{"compound": "CeCo4B4-type YRh4B4", "method": "r2SCAN meta-GGA", "mean density of states in a window of roughly ±0.4 eV centred on EF [states/eV per atom]": 0.394}
{"compound": "MgZnAl", "space_group": "P-62m", "method": "MS-PBEl", "mean density of states in a window of roughly ±0.4 eV centred on EF [states/eV per atom]": 0.333}
{"compound": "InGaSSe", "space_group": "C2/m", "system": "substitutional As impurity at the S site, 1 of 6 replaced", "method": "r2SCAN+D3(BJ)", "substitutional energy [eV]": 2.05}
{"compound": "SrFe2NAs", "space_group": "Cmcm", "system": "(100) surface, 3.9 Å film", "method": "HSE06 hybrid DFT", "calculated band gap Eg [eV]": 0.00}
{"compound": "Mg5CuNi2O8", "space_group": "P4/mmm", "method": "r2SCAN meta-GGA", "remark": "doubtful", "lattice parameter a [Å]": 4.193, "unit-cell parameter c [Å]": 8.361}
{"compound": "Fe6ZrGe4(0001) surface", "space_group": "R-3m", "system": "13.1 Å slab", "method": "r2SCAN meta-GGA", "remark": "not the ground state", "work function Φ [eV]": 5.15}
{"compound": "Ca2MnO3", "space_group": "P-3m1", "system": "Bi substituting for Mn, 1 in 4", "method": "DD-RSH-CAM", "calculated maximum gap around the Fermi energy [eV]": 2.315, "calculated gap between the highest occupied and lowest unoccupied levels [eV]": 1.585, "largest atomic spin magnetic moment [μB]": 4.669}
{"compound": "Rb2PoCl6(101) surface", "space_group": "I4/m", "system": "11.9 Å slab", "method": "HSE06 hybrid DFT", "electron affinity χ [eV]": 3.06}
{"compound": "Nb2CSSe", "system": "neutral S vacancy in a sheet, supercell of 35 atoms", "method": "r2SCAN meta-GGA", "remark": "doubtful", "work function Φ [eV]": 5.19}
{"compound": "PdP2S6", "space_group": "C2", "system": "two-dimensional (2D) nanosheet, 3L", "method": "r2SCAN meta-GGA", "electron affinity χ [eV]": 5.52}
{"compound": "RuCoCu2", "space_group": "P4/mmm", "method": "GGA-PBEsol", "mean density of states in a window of roughly ±0.2 eV centred on EF [states/eV per atom]": 1.239, "Fermi velocity averaged over the Fermi surface [10⁵ m/s]": 2.847, "spin polarisation near the Fermi level [%]": -38.06, "shear modulus (VRH average) [GPa]": 71.31, "Young's modulus (Voigt–Reuss–Hill average) [GPa]": 192.7, "elastic modulus C11 [GPa]": 313.7}
{"compound": "germanium nitride", "space_group": "I41/amd", "system": "substitutional Fe impurity at the Ge site (4-fold site), 1 of 12 replaced", "method": "vdW-DF2", "M_tot per cell [μB]": 4.001, "largest atomic spin magnetic moment [μB]": 3.128}
{"compound": "CaPtGeSi2", "space_group": "I4mm", "system": "As substituting for Ge, 1 in 9", "method": "r2SCAN+SOC", "remark": "doubtful: it includes the strain energy of another functional's geometry", "substitutional energy [eV]": -0.16}
{"compound": "Ag3Al7", "space_group": "C2/m", "system": "(110) surface, 5.8 Å film", "method": "GGA-PBEsol", "remark": "doubtful", "mean density of states in a window of roughly ±0.2 eV centred on EF [states/eV per atom]": 0.357}
{"compound": "Mg14InSn", "space_group": "P4/mmm", "system": "neutral Mg self-interstitial, supercell of 32 atoms", "method": "r2SCAN meta-GGA", "greatest distance moved by any host atom [Å]": 1.488}
{"compound": "ordered Sn0.5Ge0.5O2", "space_group": "Pmmm", "system": "substitutional Sb impurity at the Sn site (site 2 of 2), 1 of 6 replaced", "method": "HSE06 hybrid DFT", "remark": "doubtful: it includes the strain energy of another functional's geometry", "substitutional energy [eV]": 2.05}